{"formula": "SnSi2Ge3", "sg": "P3m1", "xc": "PET-OMAD-S (machine-learned potential)", "shear modulus (Hill average) [GPa]": 32.15, "Young's modulus (Hill average) [GPa]": 82.62, "elastic constant C11 [GPa]": 112.0, "elastic constant C12 [GPa]": 41.06, "elastic constant C13 [GPa]": 36.11, "elastic constant C33 [GPa]": 126.2}
{"formula": "Co2NiRhAg4Cu8", "sg": "P4mm", "xc": "PET-OMat-S (machine-learned potential)", "shear modulus (Hill average) [GPa]": 40.08, "Young's modulus (Hill average) [GPa]": 109.3, "highest zone-centre vibration of the computed cell [cm⁻¹]": 228.5, "energy of mixing from CoNiAg2Cu4 and CoRhAg2Cu4 in the P4/nmm structure [meV/atom]": 1.396}
{"formula": "ordered ZnZr0.5Ti0.5O3", "sg": "C2/m", "xc": "MACE-MPA-0+D3(BJ) (machine-learned potential)", "shear modulus (Hill average) [GPa]": 67.28, "Young's modulus (Hill average) [GPa]": 172.9, "highest zone-centre vibration of the computed cell [cm⁻¹]": 746.1}
{"formula": "Au6SbAsS6", "sg": "R3", "xc": "SevenNet-l3i5 (machine-learned potential)", "shear modulus (Hill average) [GPa]": 7.90, "Young's modulus (Hill average) [GPa]": 20.74, "highest zone-centre vibration of the computed cell [cm⁻¹]": 340.2, "energy of mixing from Au3AsS3 and Au3SbS3 in the R3c structure [meV/atom]": 2.447, "Poisson's ratio (Hill average)": 0.313, "longitudinal speed of sound in a polycrystal [km/s]": 1.919}
{"formula": "BaSrAl8", "sg": "C2/m", "xc": "MACE-MPA-0 (machine-learned potential)", "shear modulus (Hill average) [GPa]": 28.15, "Young's modulus (Hill average) [GPa]": 72.09, "highest zone-centre vibration of the computed cell [cm⁻¹]": 321.7, "Poisson's ratio (Hill average)": 0.280, "longitudinal speed of sound in a polycrystal [km/s]": 5.375, "transverse speed of sound in a polycrystal [km/s]": 2.970}
{"formula": "ordered BeZn2Te0.5SSe1.5", "sg": "Cm", "xc": "PET-OMat-S (machine-learned potential)", "shear modulus (Hill average) [GPa]": 32.22, "Young's modulus (Hill average) [GPa]": 81.95, "highest zone-centre vibration of the computed cell [cm⁻¹]": 515.0, "energy of mixing from Be2Zn4S3Se3 and Be2Zn4Te3Se3 in the P1 structure [meV/atom]": 28.16, "Poisson's ratio (Hill average)": 0.272, "longitudinal speed of sound in a polycrystal [km/s]": 4.717}
{"formula": "ordered In0.5Al0.5As0.375P0.125Sb0.5", "sg": "R3m", "xc": "SevenNet-l3i5+D3(BJ) (machine-learned potential)", "shear modulus (Hill average) [GPa]": 20.63, "Young's modulus (Hill average) [GPa]": 55.16, "elastic constant C11 [GPa]": 84.21, "elastic constant C12 [GPa]": 40.21, "elastic constant C13 [GPa]": 40.02, "elastic constant C33 [GPa]": 100.4}
{"formula": "ordered Sn0.5Ge0.25Si0.25", "sg": "P3m1", "xc": "GFN1-xTB (tight binding)", "shear modulus (Hill average) [GPa]": 16.12, "Young's modulus (Hill average) [GPa]": 44.13, "elastic constant C11 [GPa]": 72.13, "elastic constant C12 [GPa]": 48.11, "elastic constant C13 [GPa]": 39.83, "elastic constant C33 [GPa]": 111.5}